Computed values

tetragonal Ge3NiSr (I4mm)
functional: DFT (r2SCAN)
remark: metallic, and in good metals electrons carry most of the heat
electron thermal conductivity k_e at 300 K (WF law): 36 W/m-K
ratio of bulk to shear moduli (K/G): 1.84
longitudinal sound velocity: 4.76 km/s
speed of sound (transverse waves): 2.67 km/s
Debye sound velocity v_D: 2.97 km/s
Debye temperature: 332 K
minimum lattice thermal conductivity: 0.79 W/m-K

NbNi2Al3 (P4/mmm)
functional: DFT (r2SCAN)
remark: metallic, and in good metals electrons carry most of the heat
electron thermal conductivity k_e at 300 K (WF law): 57 W/m-K
ratio of bulk to shear moduli (K/G): 1.92
longitudinal sound velocity: 6.87 km/s
speed of sound (transverse waves): 3.81 km/s
Debye sound velocity v_D: 4.24 km/s
Debye temperature: 533 K
minimum lattice thermal conductivity: 1.4 W/m-K

tetragonal Ga10La2Ni (I4/mmm)
functional: DFT (r2SCAN)
remark: metallic, and in good metals electrons carry most of the heat
electron thermal conductivity k_e at 300 K (WF law): 25 W/m-K
ratio of bulk to shear moduli (K/G): 1.84
longitudinal sound velocity: 4.48 km/s
speed of sound (transverse waves): 2.52 km/s
Debye sound velocity v_D: 2.80 km/s
Debye temperature: 313 K
minimum lattice thermal conductivity: 0.75 W/m-K

rhombohedral AlCTa2 (R3m)
functional: DFT (r2SCAN)
remark: metallic, and in good metals electrons carry most of the heat
electron thermal conductivity k_e at 300 K (WF law): 54 W/m-K
ratio of bulk to shear moduli (K/G): 1.64
longitudinal sound velocity: 5.67 km/s
speed of sound (transverse waves): 3.29 km/s
Debye sound velocity v_D: 3.65 km/s
Debye temperature: 448 K
minimum lattice thermal conductivity: 1.2 W/m-K
lab value: AlCTa2 (211 MAX phase, P63/mmc): longitudinal speed of sound = 5350 m/s, transverse speed of sound = 3250 m/s, Debye temperature = 326 K (calorimetric)

HfNbMo2 (P4/mmm)
functional: DFT (r2SCAN)
remark: metallic, and in good metals electrons carry most of the heat
electron thermal conductivity k_e at 300 K (WF law): 46 W/m-K
ratio of bulk to shear moduli (K/G): 4.75
longitudinal sound velocity: 4.69 km/s
speed of sound (transverse waves): 1.90 km/s
Debye sound velocity v_D: 2.15 km/s
Debye temperature: 247 K
minimum lattice thermal conductivity: 0.70 W/m-K

ZrTiSi (I4/mmm)
functional: DFT (r2SCAN)
remark: metallic, and in good metals electrons carry most of the heat
electron thermal conductivity k_e at 300 K (WF law): 19 W/m-K
ratio of bulk to shear moduli (K/G): 1.70
longitudinal sound velocity: 6.77 km/s
speed of sound (transverse waves): 3.89 km/s
Debye sound velocity v_D: 4.32 km/s
Debye temperature: 493 K
minimum lattice thermal conductivity: 1.2 W/m-K

tetragonal AuPd2V (P4/mmm)
functional: DFT (r2SCAN)
remark: metallic, and in good metals electrons carry most of the heat
PBEsol Wiedemann-Franz electronic thermal conductivity κ_el at 300 K: 55 W/m-K
ratio of bulk to shear moduli (K/G): 3.07
longitudinal sound velocity: 4.34 km/s
speed of sound (transverse waves): 2.07 km/s
Debye sound velocity v_D: 2.33 km/s
Debye temperature: 279 K
minimum lattice thermal conductivity: 0.76 W/m-K

Hf2Pd (I4/mmm)
functional: DFT (r2SCAN)
remark: metallic, and in good metals electrons carry most of the heat
electron thermal conductivity k_e at 300 K (WF law): 43 W/m-K
ratio of bulk to shear moduli (K/G): 2.50
longitudinal sound velocity: 4.07 km/s
speed of sound (transverse waves): 2.08 km/s
Debye sound velocity v_D: 2.33 km/s
Debye temperature: 258 K
minimum lattice thermal conductivity: 0.64 W/m-K

tetragonal Hf2Pt2Sr (I4/mmm)
functional: DFT (r2SCAN)
remark: metallic, and in good metals electrons carry most of the heat
electron thermal conductivity k_e at 300 K (WF law): 31 W/m-K
ratio of bulk to shear moduli (K/G): 2.45
longitudinal sound velocity: 3.71 km/s
speed of sound (transverse waves): 1.91 km/s
Debye sound velocity v_D: 2.14 km/s
Debye temperature: 222 K
minimum lattice thermal conductivity: 0.51 W/m-K

CoPt3 (Pm-3m)
functional: DFT (r2SCAN)
remark: metallic, and in good metals electrons carry most of the heat
PBEsol Wiedemann-Franz electronic thermal conductivity κ_el at 300 K: 95 W/m-K
ratio of bulk to shear moduli (K/G): 2.53
longitudinal sound velocity: 4.49 km/s
speed of sound (transverse waves): 2.29 km/s
Debye sound velocity v_D: 2.56 km/s
Debye temperature: 313 K
minimum lattice thermal conductivity: 0.85 W/m-K

cubic Cu5Ti (F-43m)
functional: DFT (r2SCAN)
remark: metallic, and in good metals electrons carry most of the heat
electron thermal conductivity k_e at 300 K (WF law): 11 W/m-K
ratio of bulk to shear moduli (K/G): 2.33
longitudinal sound velocity: 5.54 km/s
speed of sound (transverse waves): 2.90 km/s
Debye sound velocity v_D: 3.24 km/s
Debye temperature: 416 K
minimum lattice thermal conductivity: 1.2 W/m-K

rhombohedral GaNi3Zn3 (R-3m)
functional: DFT (r2SCAN)
remark: metallic, and in good metals electrons carry most of the heat
electron thermal conductivity k_e at 300 K (WF law): 47 W/m-K
ratio of bulk to shear moduli (K/G): 2.86
longitudinal sound velocity: 5.12 km/s
speed of sound (transverse waves): 2.50 km/s
Debye sound velocity v_D: 2.81 km/s
Debye temperature: 356 K
minimum lattice thermal conductivity: 1.0 W/m-K